DFT results

Task: estimate the RPBE result for interstitial C at the Σ7 (321)[-111] symmetric tilt grain boundary in bcc W (coverage of 1 C per 0.38 nm² of grain boundary, strained in tension perpendicular to the boundary at 0 K without Poisson contraction, 60-site bicrystal supercell with a smallest lateral dimension of 5.5 Å and boundaries separated by 13 Å) (remark: not checked against measurements).
Answer: last normal stress before it first gives way 25.7 GPa